First-principles data

Within PBEsol, Fe2NiPt4In (space group Fmmm) is found to have a density of states within about 0.4 eV of the Fermi energy of 0.739 states/eV per atom, a spin polarization ratio near the Fermi energy of -37.29 %, a largest atomic spin magnetic moment of 3.045 μB and an E_mix (ref. Fe3Pt4In and Ni3Pt4In, both Pmmm) of -32.00 meV per atom.